With RPBE, we obtain for an ordered alloy with V on 1 of 16 Mo sites in Mo in Im-3m (neutral Mo15V cell of symmetry Pm-3m, in tension along [100], other stresses relaxed) a true stress at 12.5% tensile strain of 27.1 GPa and a true stress at 15% tensile strain of 26.2 GPa.
Calculations on ZrN in Fm-3m (in tension along [110], other stresses relaxed) with DFT (PBEsol) (remark: past the first instability in r2SCAN) yield a true stress at 22.5% tensile strain of 46.5 GPa, a true stress at 25% tensile strain of 47.2 GPa, a true stress at 27.5% tensile strain of 48.0 GPa, a true stress at 30% tensile strain of 48.8 GPa, a true stress at 32.5% tensile strain of 49.3 GPa and a true stress at 35% tensile strain of 49.4 GPa.